DFT results

compound, case, theory, remark, ion-clamped dielectric constant in the a direction, ε^∞_bb, electronic (ion-clamped) permittivity along c
perovskite SrHfO3 with 1 La for Sr and 1 Na for Sr in 8 formula units, "lowest arrangement found, stress-free, space group Pm, pseudocubic axes a ≤ b ≤ c", DFT-LDA, the same calculation in PBEsol on the r2SCAN+rVV10 structure missed its lab check, 4.46, 4.50, 4.49
perovskite-type NaTaO3, "pseudomorphic (111) layer, equibiaxial strain 0%, crystal symmetry P21/c, pseudocubic axis convention a ≤ b ≤ c", PBEsol on r²SCAN+rVV10 geometries, this method missed its lab check; functionals give different space groups, 5.29, 5.29, 5.28
anatase TiO2 supercell of 16 formula units with 1 B substituting for Ti and 1 F for O, "space group P1, fully optimized lattice, most stable atomic arrangement found, axes referred to ideal anatase with a ≤ b", PBEsol on r²SCAN+rVV10 geometries, this method missed its lab check, 6.43, 6.22, 6.00